DFT results

Calculations on a (10-10) film of Sc3RhAl3Sn2 (about 12 Å thick (on the ordered crystal's own axes), with Zr for the outermost Sc) with PBEsol yield an average nearest-neighbor distance ⟨d_NN⟩ of 2.668 Å, a vertical distance between the top and bottom atoms of 10.43 Å and a shortest interatomic distance between a substituted site and the remainder of the film of 2.596 Å.
Calculations on a (10-10) slab of potassium bismuth disulfide (KBiS2) (P-3m1, No. 164) (d_slab = 10.5 Å) with LAK (remark: doubtful: it includes the strain energy of another functional's geometry) yield a surface energy per unit area of 0.35 J m⁻².
With r²SCAN, we obtain for V_Ti[0] (site 1 of 3) in Ti5N2 (P-1, No. 2) (28-atom supercell) an average outward relaxation of the first-neighbor shell around the defect of 0.054 Å and a maximum host-atom displacement Δr_max of 0.110 Å.
With r²SCAN, we obtain for Co_Ni (site 2 of 2) in SnZnNi6 (P-6m2, No. 187) (1 out of 18) an a-axis lattice constant of 5.145 Å, a unit-cell parameter c of 4.136 Å, a mean dopant–neighbour distance over the 12 closest atoms of 2.552 Å and a relative change in volume per atom of 0.254 %.